Calculated properties

RPBE//rev-vdW-DF2 run on NH3* → NH2* + H* on Ru(0001) with 3.1 Me-amd per nm², 1.59 nm² cell, Me-amd: N,N'-dimethylacetamidinate finished: reverse activation barrier from the separately adsorbed products = 1.61 eV, ETS relative to the gas-phase reactant = 1.51 eV